Relaxed structures from a DFT study of the gas-phase ligand exchange MoBr4 + BCl3 → MoBr3Cl + BBrCl2

They can include metastable forms and fragments. Learned potentials proposed many of the starting structures.

The reactants' complex (1 B, 4 Br, 3 Cl and 1 Mo atoms, triplet), relaxed in ωB97X-D3(BJ):
9
pbc="F F F"
Mo -0.161 -1.737 0.677
Br 0.158 0.247 1.925
Br 1.843 -2.483 -0.32
Br -0.832 -3.389 2.219
Br -1.903 -1.502 -0.892
Cl -1.506 2.38 -0.891
B 0.221 2.215 -0.894
Cl 0.964 0.877 -1.73
Cl 1.216 3.392 -0.095

An intermediate (1 B, 4 Br, 3 Cl and 1 Mo atoms, triplet), relaxed in ωB97X-D3(BJ):
9
pbc="F F F"
Mo 0.639 -0.18 -1.235
Br -0.279 -1.655 0.496
Br -0.864 1.195 -2.414
Br 2.887 0.547 -1.273
Br 0.827 -1.953 -2.826
Cl -2.497 0.53 1.375
B -0.789 0.237 1.711
Cl 0.362 1.386 0.802
Cl -0.287 -0.107 3.365
